When the •Si≡Si3 defect near the Al₂O₃/Si(001) interface (0.9 Å into the Si from interface 1, the upper (001) face of Si against Al2O3, total charge 0, reaction: Si-H + H2O → Si-OH + H2) is calculated with r2SCAN (remark: one path at one site in one model; a route with other bond changes is lower; not checked against measurements), the forward activation energy is 1.62 eV and the back-reaction barrier, E_b,rev is 1.92 eV. When the abstraction reaction MoF₆ + SiH₃ → MoF₅ + SiH₃F in the gas phase is calculated with CCSD(T)//ωB97X-D3(BJ) (remark: the same calculation in ωB97M-V missed its lab check on transition metals' reaction enthalpies), the ΔH_rxn at 298 K is -274.7 kJ mol⁻¹. When the splitting of a free TeO₂F molecule into neutral TeOF and O fragments is calculated with ωB97M-V//ωB97X-D3(BJ) (remark: not checked against measurements), the bond dissociation energy at 0 K is 2.46 eV. When the reaction BC* → B* + C* on Si-terminated NbSi2(10-12) is calculated with RPBE//rev-vdW-DF2 (remark: not checked against measurements), the surface reaction energy ΔE, each adsorbate in its own cell is 0.47 eV. When the gas-phase dissociative ionization e⁻ + BH2(NHtBu) → BH2⁺ + NHtBu + 2 e⁻ is calculated with CCSD(T)//ωB97X-D3(BJ) (remark: not checked against measurements), the thermochemical threshold at 0 K is 14.05 eV. We ran optB88-vdW//rev-vdW-DF2 on the reaction NH3* → NH2* + H* on Ru(0001) precovered with 1.3 chd per nm² (1.59 nm² cell, chd: 1,3-cyclohexadiene) (remark: the same calculation in rev-vdW-DF2 missed its lab check on clean surfaces' barriers; the search may have missed a lower arrangement of the layer; the clean surface's cell may differ in width) and found that its ΔΔE_TS (covered − clean, each vs. gas phase) is 0.12 eV. We ran r2SCAN on HSE06 geometries on interstitial Cu in alpha-quartz SiO₂ (charge 0, spin 1/2, about C2 symmetry, nucleus: Cu with 2 O at 2.15 to 2.16 Å and 1 Si at 2.33 Å, part of the defect and with the most spin) (remark: transition-metal guests' couplings missed their lab check; this charge is never the stable one; much of the isotropic part may be the PAW potential's error; the orbital term is left out, and may be large) and found that its isotropic hyperfine coupling constant a_iso for ⁶³Cu is 4087 MHz. We ran HSE06 on r2SCAN geometries on a Zn atom (with a share of the trapped electrons; neighbours O at 1.94, 2.00 and 2.20 Å; nearest metal In at 2.67 Å; 1.86 Å from the defect) at an O vacancy (charge 0; the missing O was bonded to 2 In, 1 Ga and 1 Zn; nearest metals In at 1.8 Å, Zn at 1.9 Å, Ga at 2.2 Å, In at 2.7 Å and Zn at 3.2 Å) in InGaZnO₄ with an amorphous structure (remark: such values missed their lab check; a learned potential made the glass) and found that its C_Q (e²qQ/h) of ⁶⁷Zn is 19.7 MHz and its EFG asymmetry parameter η is 0.79. When a wurtzite Al₀.₆₇Sc₀.₃₃N(0001) thin-film capacitor with its top and bottom Pt(111) electrodes shorted together (8 cation planes thick, ordered alloy with zigzag chains of the rarer cation, fcc Pt strained to fit the film, abrupt single-domain model, with 1/3 H added for each outermost cation at its top interface, polarized away from the top interface) is calculated with r2SCAN+rVV10 (remark: not checked against measurements; includes any change in the interface's reconstruction), the energy change from the stoichiometric interface (relative to H2 at 0 K, uncorrected) is -0.55 eV per H added. When Ge on the Rh site in RhSi (space group Pnma) is calculated with RPBE + defect scattering theory (remark: not checked against measurements; only the initial slope, as a whole at.% may add far less; may not be converged with the cell's size), the orientationally averaged specific residual resistivity (dilute limit) is 199 μΩ cm per at.%. We ran PBE0-D3(BJ)/SMD//B3LYP-D4 on the aqueous cleavage of the Si-N bond of SiCl(OH)2-NHSiH3 (a cluster model of nitride with leftover Cl) by water (pure water, 3 explicit water molecules added, via the associative pathway) (remark: this method missed its lab check; the change with temperature is unreliable; ωB97M-V's Si-N barriers are far below those from measured etch rates) and found that its base-10 logarithm of the per-bond Eyring rate (s⁻¹) in neat water at 80 °C is 3.4 and its base-10 logarithm of the per-bond Eyring rate (s⁻¹) in neat water at 160 °C is 3.4. We ran PBEsol ΔSCF on r2SCAN+rVV10 geometries on a Ga atom (bonded to 3 C, and to O of the surface) of intact adsorbed GaMe3 on bare (0001) surface of α-Al₂O₃ (coverage 0.73 × 10¹⁴ cm⁻²) (remark: not checked against measurements; at best metastable, as a reacted form is lower) and found that its Ga 2p3/2 core-level shift with respect to Ga bound to 3 C in gaseous Ga(CH3)3 is -0.54 eV. When non-polar orthorhombic (Pbcn) HfO2 with Ca on 3.12% of the cation sites and compensating vacancies on 1.56% of the O sites (clamped to the polar phase's (001) plane at -2% biaxial strain, in its own lowest orientation, one quasi-random Hf31CaO63 cell) is calculated with r2SCAN+rVV10 (remark: not checked against measurements), the relative energy (polar Pca2_1 film = 0) is 52.2 meV per formula unit. When LaAuBi₂ (space group P4/nmm) (cell and coordinates from the r²SCAN meta-GGA) is calculated with r2SCAN with spin–orbit coupling + Boltzmann transport with a constant mean free path (remark: not checked against measurements; without dispersion, so weakly bound layers or chains may lie too far apart), the relative resistivity change in a transverse magnetic field (orbital effect, averaged over three axes, B times mean free path of 100 T nm) is 3.1 %, the relative resistivity change in a transverse magnetic field (orbital effect, averaged over three axes, B times mean free path of 1000 T nm) is 76 %, the orbital LMR at B × MFP = 100 T nm (mean of three axes) is 1.3 % and the orbital LMR at B × MFP = 1000 T nm (mean of three axes) is 24 %. When Si-O bond breaking by HF(aq) in SiO₂ modeled as a Si(OSiH₃)(OH)₂-OSiH₃ cluster (plus 6 explicit H2O, etchant conc. 1 M, proceeding associatively) is calculated with r2SCAN-D4/SMD//B3LYP-D4 (remark: this method missed its lab check; the change with temperature is unreliable), the log10 of the pseudo-first-order Eyring rate constant per bond in s⁻¹ at 80 °C and 1 mol/L etchant is 3.3. We ran r2SCAN on an extra Ge atom in amorphous fluorosilicate glass (SiOF) with 7% F (averaged over the lowest-energy site in each cell) (remark: not checked against measurements; the glass is a bond-switching model) and found that its trap level E_t − E_v (2+/1+) is 2.03 eV and its trap level E_t − E_v (1+/0) is 3.30 eV. When the SnHBr + Br⁺ + 2e⁻ channel in the electron ionization of gas-phase SnHBr₂ is calculated with PBE0-D3(BJ)//ωB97X-D3(BJ) (remark: not checked against measurements), the thermochemical threshold at 0 K is 13.79 eV. When a dangling orbital on nitrogen bridging two Si atoms close to where nitrided SiO₂ meets the (001) face of silicon (1.9 Å into the amorphous SiO2 from interface 2, total charge 0, reaction: N-H + H′2 → N-H′ + HH′) is calculated with r2SCAN (remark: one path at one site in one model; the same calculation in HSE06 missed its lab check), the E_rel of the initial state (ref. charge-neutral passivated site alone and free H₂) is 0.00 eV, the energy of the activated complex (ref. charge-neutral passivated site alone and free H₂) is 3.55 eV and the ΔE of the final state (reference: passivated site alone at q = 0 and free H₂) is 0.00 eV. When a shorted capacitor of wurtzite Al0.67Sc0.33N (0001) between Ti(0001) electrodes (8 cation planes thick, ordered alloy with zigzag chains of the rarer cation, hcp Ti strained to fit the film, single domain, at the interface that the polarization points toward) is calculated with r2SCAN+rVV10 (remark: not checked against measurements; an electrode reconstructed; an interface reacted), the interfacial N–Ti contact density (N in the film, Ti in the electrode) is 54.3 per nm², the minimum d(N–Ti) across the interface (film N, electrode Ti) is 2.00 Å, the average length of interfacial contacts between N atoms of the film and Ti atoms of the electrode is 2.09 Å, the interfacial Al–Ti contact density (Al in the film, Ti in the electrode) is 21.7 per nm², the minimum d(Al–Ti) across the interface (film Al, electrode Ti) is 2.59 Å and the average length of interfacial contacts between Al atoms of the film and Ti atoms of the electrode is 2.92 Å. When Al substituting for Zr in amorphous Zr₆₁Ni₃₉ (arithmetic mean over sites) is calculated with r2SCAN (remark: not checked against measurements; a learned potential made the glass; only 2 sites gave a value; sites were chosen for an easy hop of the host's atom), the energy barrier for hopping into an adjacent Zr vacancy is 1.29 eV. When the gas-phase reaction Al(acac)(CH3)2 → Al(CH3C(O)CHC(CH2)O)(CH3) + CH4 (acac: acetylacetonate) is calculated with rev-vdW-DF2//PBE0-D3(BJ) (remark: the same calculation in ωB97M-V missed its lab check), the enthalpy of reaction at 298 K is 90.5 kJ mol⁻¹. When Zr on Al's site paired with one Al vacancy in Al₃Zr (space group I4/mmm) (tetragonal D0₂₃ phase, Pearson symbol tI16) is calculated with RPBE (remark: the same calculation in r2SCAN missed its lab check on diffusion in compounds), the effective formation energy at 300 °C and exact stoichiometry is 2.70 eV. We ran r2SCAN+rVV10 on tetragonal P42/nmc Hf₀.₅Zr₀.₅O₂ co-doped with V on 6.25% of cation sites and N on 3.12% of anion sites (no applied stress, one SQS realization with cell contents Hf₁₅Zr₁₅V₂O₆₂N₂) (remark: the cell is held, and may deform if free) and found that its average Born effective charge of V is 4.87 e, its average Born effective charge of Hf is 5.36 e, its average Born effective charge of Zr is 5.42 e, its average Born effective charge of O is -2.68 e and its average Born effective charge of N is -2.64 e. We ran rev-vdW-DF2 on r2SCAN+rVV10 geometries on one NO molecule in amorphous-phase Si₄O₅N₂ (at the minimum-energy site of one simulation cell, centre 2.6 Å from the closest atom of the guest-free glass, closest contact N···O = 2.75 Å) (remark: not checked against measurements; a learned potential made the glass; the search can miss sites where the gas takes an electron or reacts) and found that its gas insertion energy E_ins (w.r.t. the free gas, negative for binding) is -0.24 eV. When an isolated slab with 8 metal-atom layers built from bulk P21/c HfO₂ in the (1̄01) orientation (after adsorption of 3 HCl per 35 Å² on each of the two surfaces) is calculated with one-shot HSE06 on r2SCAN+rVV10 orbitals and geometries (remark: this method missed its lab check; some molecules are loosely bound and turn easily; sensitive to the arrangement of H; the k-mesh can miss a band edge), the ionization energy from the bulk VBM averaged over both surfaces is 8.73 eV. When a Zn atom (bonded to 4 O; 3.23 Å from the defect) at an O vacancy holding two H (charge 0; as two H on metals; the missing O was bonded to 2 Ga and 1 Zn; nearest metals Zn at 1.9 Å, Ga at 1.9 Å, Ga at 2.1 Å, Ga at 3.0 Å and Ga at 3.1 Å) in amorphous In-Ga-Zn oxide (In:Ga:Zn = 1:1:4) is calculated with r2SCAN (remark: not checked against measurements; a learned potential made the glass; includes a lasting rearrangement of the glass; with the core hole its sign may differ), the initial-state Zn 1s core-level binding energy shift relative to the Zn average in the defect-free film is 0.20 eV and the initial-state zinc 1s core-electron binding energy minus that of the same atom without the defect is 0.17 eV. When N₂O adsorbate on a clean TiO₂(101) substrate (anatase phase) (adsorbed without dissociation, 0.86/nm²) is calculated with r2SCAN+rVV10, the sum of the net atomic Bader charges over the adsorbate is 0.00 e and the vacuum level shift upon adsorption is -0.26 eV. We ran r2SCAN+rVV10 on lone bismuth adatom on suspended monolayer 1H-MoTe₂ with a molybdenum monovacancy (at its landing site) (remark: this method missed its lab check) and found that its vertical distance from the sheet midplane is 2.99 Å. We ran r2SCAN-D4//ωB97X-D3(BJ) on the gas-phase dissociative ionization e⁻ + ZnMeF → ZnF⁺ + CH3 + 2 e⁻ (remark: not checked against measurements) and found that its thermochemical threshold at 0 K is 12.73 eV. When the electron-induced heterolytic cleavage RhCl(CO) → Rh(CO)⁺ + Cl⁻ in the gas phase is calculated with r2SCAN-D4//ωB97X-D3(BJ) (remark: not checked against measurements; a ground state's spin is unsure), the thermochemical threshold at 0 K is 7.91 eV. We ran r2SCAN+rVV10 on a single Bi adatom on freestanding 1H-MoS₂ monolayer with a vertical O_S + O_S substitutional pair (activated state for permeation through the membrane) and found that its distortion energy of the sheet is 8.61 eV. When the gas-phase dissociation Ti(iPr)(OMe)3 → Ti(OMe)3 + iPr is calculated with PBE0-D3(BJ)//ωB97X-D3(BJ) (remark: not checked against measurements), the bond dissociation energy at 0 K is 2.00 eV.